{"compound": "TiO2", "space_group": "P3121", "system": "F substituting for O, 1 in 18", "method": "DFT-LDA", "remark": "doubtful: it includes the strain energy of another functional's geometry", "substitution energy [eV]": 0.9}
{"compound": "ThSbTe", "space_group": "P4/nmm, #129", "system": "Y_Th defect, 1/8 substitution", "method": "r²SCAN+D3(BJ)-ATM", "remark": "doubtful: it includes the strain energy of another functional's geometry", "substitution energy [eV]": -0.5}
{"compound": "intermetallic PtPd2", "space_group": "P-3m1, #164", "system": "Ga_Pt defect, 1/9 substitution", "method": "GGA-PBE", "remark": "doubtful: it includes the strain energy of another functional's geometry", "substitution energy [eV]": -1.6}
{"compound": "In2GaAlO6", "space_group": "Cm", "system": "Si substituting for In (4-fold site), 1 in 6", "method": "GGA-PBEsol", "substitution energy [eV]": -3.4}
{"compound": "Hf3ZrO8", "space_group": "Pmm2", "system": "Bi substituting for Hf (site 1 of 2), 1 in 6", "method": "revPBE", "remark": "doubtful: it includes the strain energy of another functional's geometry", "substitution energy [eV]": 8.6}
{"compound": "ordered In0.5Al0.5Sb", "space_group": "P3m1, #156", "system": "P_Sb defect (site 3 of 6), 1/18 substitution", "method": "PET-MAD-S 1.6+D3(BJ) (machine-learned potential)", "substitution energy [eV]": -0.3}
{"compound": "ordered PtSe1.25Te0.75", "space_group": "P3m1, #156", "system": "Bi_Te defect (site 1 of 3), 1/9 substitution", "method": "PBE+D3(BJ)", "substitution energy [eV]": 0.2}
{"compound": "sodium scandium oxide NaScO2", "space_group": "R-3m, #166", "system": "Zn_Na defect, biaxial ε_∥ = +4.5% on (0001), doping level 1/7", "method": "GGA-PBEsol", "substitution energy [eV]": 3.2}
{"compound": "alpha′-Ag3In", "system": "Cu_Ag defect, 1/24 substitution", "method": "r²SCAN", "substitution energy [eV]": 0.3}
{"compound": "indium gallium nitride In2GaN3", "space_group": "P3m1, #156", "system": "Pb_Ga defect (site 1 of 2), 1/6 substitution", "method": "DFT-LDA", "substitution energy [eV]": 2.4}
{"compound": "titanium tin sulfide TiSn3S8", "space_group": "R-3m, #166", "system": "Te_S defect (next to 2 Sn and 1 Ti), 1/16 substitution", "method": "rSCAN", "remark": "doubtful: it includes the strain energy of another functional's geometry", "substitution energy [eV]": 0.8}
{"compound": "intermetallic Li7Mg", "space_group": "P-6m2, #187", "system": "Zn_Mg defect, 1/6 substitution", "method": "PBE+D4", "remark": "doubtful: it includes the strain energy of another functional's geometry", "substitution energy [eV]": 0.1}